Simulation summary

At the DFT (r2SCAN) level, monoclinic Sc₆Se₂S₃ (C2/m) shows a plasma frequency of 2.53 eV, a Fermi-surface rms average of vF of 3.25 ×10⁵ m/s, a ρ0 × λ of 28.2 ×10⁻¹⁶ Ω m², a minimum plasma frequency of 1.93 eV, a maximum Drude plasma frequency of 2.83 eV and a figure of merit ρλ along the optimal transport axis of 22.2 ×10⁻¹⁶ Ω m².
According to DFT (r2SCAN), monoclinic Ti₅O₂ (C2/c) has a plasma frequency of 1.83 eV, a Fermi-surface rms average of vF of 2.11 ×10⁵ m/s, a ρ0 × λ of 32.9 ×10⁻¹⁶ Ω m², a minimum plasma frequency of 1.61 eV, a maximum Drude plasma frequency of 2.15 eV and a figure of merit ρλ along the optimal transport axis of 24.5 ×10⁻¹⁶ Ω m².
According to DFT (r2SCAN), WRh6Pt2 (C2/m) has a plasma frequency of 4.35 eV, a Fermi-surface rms average of vF of 3.28 ×10⁵ m/s, a ρ0 × λ of 9.54 ×10⁻¹⁶ Ω m², a minimum plasma frequency of 4.23 eV, a maximum Drude plasma frequency of 4.52 eV and a figure of merit ρλ along the optimal transport axis of 8.98 ×10⁻¹⁶ Ω m².
According to DFT (r2SCAN), monoclinic Na₂NiIO₆ (C2/m) has a plasma frequency of 1.58 eV, a Fermi-surface rms average of vF of 1.45 ×10⁵ m/s, a ρ0 × λ of 29.8 ×10⁻¹⁶ Ω m², a minimum plasma frequency of 1.54 eV, a maximum Drude plasma frequency of 1.65 eV and a figure of merit ρλ along the optimal transport axis of 28.0 ×10⁻¹⁶ Ω m².
At the DFT (r2SCAN) level, orthorhombic Hf₂ZrPd₄Si₄ (Immm) shows a plasma frequency of 1.69 eV, a Fermi-surface rms average of vF of 3.38 ×10⁵ m/s, a ρ0 × λ of 69.4 ×10⁻¹⁶ Ω m², a minimum plasma frequency of 1.17 eV, a maximum Drude plasma frequency of 2.05 eV and a figure of merit ρλ along the optimal transport axis of 49.0 ×10⁻¹⁶ Ω m².
At the DFT (r2SCAN) level, rhombohedral VFe₁₁Si₄ (R-3m) shows a plasma frequency of 2.67 eV, a Fermi-surface rms average of vF of 2.29 ×10⁵ m/s, a ρ0 × λ of 17.6 ×10⁻¹⁶ Ω m², a minimum plasma frequency of 0.98 eV, a maximum Drude plasma frequency of 3.20 eV and a figure of merit ρλ along the optimal transport axis of 12.5 ×10⁻¹⁶ Ω m².
According to r2SCAN+rVV10, La6P5S (C2/m) has a plasma frequency of 2.88 eV, a Fermi-surface rms average of vF of 6.51 ×10⁵ m/s, a ρ0 × λ of 39.2 ×10⁻¹⁶ Ω m², a minimum plasma frequency of 2.81 eV, a maximum Drude plasma frequency of 2.97 eV and a figure of merit ρλ along the optimal transport axis of 36.4 ×10⁻¹⁶ Ω m².
According to DFT (r2SCAN), ScPd2Sb (I4/mmm) has a plasma frequency of 1.85 eV, a Fermi-surface rms average of vF of 3.41 ×10⁵ m/s, a ρ0 × λ of 56.5 ×10⁻¹⁶ Ω m², a minimum plasma frequency of 1.81 eV, a maximum Drude plasma frequency of 1.92 eV and a figure of merit ρλ along the optimal transport axis of 56.3 ×10⁻¹⁶ Ω m².
According to DFT (r2SCAN), trigonal CoCu (P-3m1) has a plasma frequency of 5.37 eV, a Fermi-surface rms average of vF of 4.47 ×10⁵ m/s, a ρ0 × λ of 8.83 ×10⁻¹⁶ Ω m², a minimum plasma frequency of 3.24 eV, a maximum Drude plasma frequency of 6.16 eV and a figure of merit ρλ along the optimal transport axis of 6.82 ×10⁻¹⁶ Ω m².
According to DFT (r2SCAN), Nb4InB2P (P-6m2) has a plasma frequency of 2.10 eV, a Fermi-surface rms average of vF of 3.35 ×10⁵ m/s, a ρ0 × λ of 43.8 ×10⁻¹⁶ Ω m², a minimum plasma frequency of 2.01 eV, a maximum Drude plasma frequency of 2.14 eV and a figure of merit ρλ along the optimal transport axis of 39.8 ×10⁻¹⁶ Ω m².
At the DFT (r2SCAN) level, ScTi4N6 (Cmcm) shows a plasma frequency of 2.55 eV, a Fermi-surface rms average of vF of 4.06 ×10⁵ m/s, a ρ0 × λ of 33.7 ×10⁻¹⁶ Ω m², a minimum plasma frequency of 1.21 eV, a maximum Drude plasma frequency of 3.93 eV and a figure of merit ρλ along the optimal transport axis of 15.0 ×10⁻¹⁶ Ω m².
At the DFT (r2SCAN) level, tetragonal Co₃IrGa₄ (I4/mmm) shows a plasma frequency of 4.63 eV, a Fermi-surface rms average of vF of 6.13 ×10⁵ m/s, a ρ0 × λ of 15.3 ×10⁻¹⁶ Ω m², a minimum plasma frequency of 3.84 eV, a maximum Drude plasma frequency of 4.98 eV and a figure of merit ρλ along the optimal transport axis of 13.0 ×10⁻¹⁶ Ω m².
At the DFT (r2SCAN) level, trigonal Ca₃Ni₂Zn₂As₄ (P-3m1) shows a plasma frequency of 3.14 eV, a Fermi-surface rms average of vF of 4.64 ×10⁵ m/s, a ρ0 × λ of 26.9 ×10⁻¹⁶ Ω m², a minimum plasma frequency of 0.32 eV, a maximum Drude plasma frequency of 3.84 eV and a figure of merit ρλ along the optimal transport axis of 18.0 ×10⁻¹⁶ Ω m².
At the DFT (r2SCAN) level, orthorhombic MnInCrSe₃ (Cmcm) shows a plasma frequency of 2.50 eV, a Fermi-surface rms average of vF of 5.45 ×10⁵ m/s, a ρ0 × λ of 45.5 ×10⁻¹⁶ Ω m², a minimum plasma frequency of 1.67 eV, a maximum Drude plasma frequency of 3.59 eV and a figure of merit ρλ along the optimal transport axis of 22.6 ×10⁻¹⁶ Ω m².
At the DFT (r2SCAN) level, rhombohedral ThSc₃Ru₄ (R-3m) shows a plasma frequency of 3.90 eV, a Fermi-surface rms average of vF of 5.03 ×10⁵ m/s, a ρ0 × λ of 17.1 ×10⁻¹⁶ Ω m², a minimum plasma frequency of 3.80 eV, a maximum Drude plasma frequency of 3.94 eV and a figure of merit ρλ along the optimal transport axis of 16.8 ×10⁻¹⁶ Ω m².
At the DFT (r2SCAN) level, HfPdAs (I4/mmm) shows a plasma frequency of 3.55 eV, a Fermi-surface rms average of vF of 4.80 ×10⁵ m/s, a ρ0 × λ of 19.7 ×10⁻¹⁶ Ω m², a minimum plasma frequency of 3.44 eV, a maximum Drude plasma frequency of 3.75 eV and a figure of merit ρλ along the optimal transport axis of 17.3 ×10⁻¹⁶ Ω m².
According to DFT (r2SCAN), Sc4SnBiN (Cmcm) has a plasma frequency of 2.18 eV, a Fermi-surface rms average of vF of 2.85 ×10⁵ m/s, a ρ0 × λ of 31.4 ×10⁻¹⁶ Ω m², a minimum plasma frequency of 1.78 eV, a maximum Drude plasma frequency of 2.36 eV and a figure of merit ρλ along the optimal transport axis of 27.6 ×10⁻¹⁶ Ω m².
According to r2SCAN+rVV10, rhombohedral La₈IrAs₃Te₄ (R-3m) has a plasma frequency of 1.78 eV, a Fermi-surface rms average of vF of 2.73 ×10⁵ m/s, a ρ0 × λ of 49.9 ×10⁻¹⁶ Ω m², a minimum plasma frequency of 1.74 eV, a maximum Drude plasma frequency of 1.86 eV and a figure of merit ρλ along the optimal transport axis of 46.0 ×10⁻¹⁶ Ω m².
At the DFT (r2SCAN) level, Ca6Mg3Al (P21/m) shows a plasma frequency of 2.50 eV, a Fermi-surface rms average of vF of 3.30 ×10⁵ m/s, a ρ0 × λ of 28.6 ×10⁻¹⁶ Ω m², a minimum plasma frequency of 2.18 eV, a maximum Drude plasma frequency of 2.69 eV and a figure of merit ρλ along the optimal transport axis of 24.6 ×10⁻¹⁶ Ω m².
According to DFT (r2SCAN), tetragonal TiV₂PtN (P4/mmm) has a plasma frequency of 2.38 eV, a Fermi-surface rms average of vF of 2.66 ×10⁵ m/s, a ρ0 × λ of 26.7 ×10⁻¹⁶ Ω m², a minimum plasma frequency of 1.91 eV, a maximum Drude plasma frequency of 3.12 eV and a figure of merit ρλ along the optimal transport axis of 18.2 ×10⁻¹⁶ Ω m².
According to DFT (r2SCAN), orthorhombic Ce₄ON₃ (Cmmm) has a plasma frequency of 3.26 eV, a Fermi-surface rms average of vF of 3.69 ×10⁵ m/s, a ρ0 × λ of 21.3 ×10⁻¹⁶ Ω m², a minimum plasma frequency of 3.18 eV, a maximum Drude plasma frequency of 3.42 eV and a figure of merit ρλ along the optimal transport axis of 19.5 ×10⁻¹⁶ Ω m².
At the DFT (r2SCAN) level, orthorhombic Mg₂In (Pnma) shows a plasma frequency of 6.56 eV, a Fermi-surface rms average of vF of 10.1 ×10⁵ m/s, a ρ0 × λ of 12.3 ×10⁻¹⁶ Ω m², a minimum plasma frequency of 6.31 eV, a maximum Drude plasma frequency of 7.00 eV and a figure of merit ρλ along the optimal transport axis of 10.8 ×10⁻¹⁶ Ω m².
At the DFT (r2SCAN) level, cubic SrLaAl₄ (F-43m) shows a plasma frequency of 3.90 eV, a Fermi-surface rms average of vF of 5.15 ×10⁵ m/s and a ρ0 × λ of 17.8 ×10⁻¹⁶ Ω m².
At the DFT (r2SCAN) level, orthorhombic TaWB₂ (Amm2) shows a plasma frequency of 6.36 eV, a Fermi-surface rms average of vF of 7.13 ×10⁵ m/s, a ρ0 × λ of 9.30 ×10⁻¹⁶ Ω m², a minimum plasma frequency of 5.58 eV, a maximum Drude plasma frequency of 6.85 eV and a figure of merit ρλ along the optimal transport axis of 8.21 ×10⁻¹⁶ Ω m².